Computed values

V_O–H complex near the a-HfO₂/a-Al₂O₃ interface (0.1 Å deep in a-Al₂O₃, measured from interface 1) was studied in HSE06 (remark: one site in one model; the passivant doesn't stay bonded at the defect; its depth differs with its charge; this method missed its lab check), where its E(+3/+1) − EV, with EV of amorphous HfO₂ equals 3.49 eV.
oxygen vacancy near the a-HfO₂/a-SiO₂ interface (2.7 Å deep in a-HfO₂, measured from interface 1) was studied in HISS (remark: one site in one model; the same calculation in HSE06 missed its lab check), where its E(+1/0) − EV, with EV of amorphous HfO₂ equals 5.06 eV.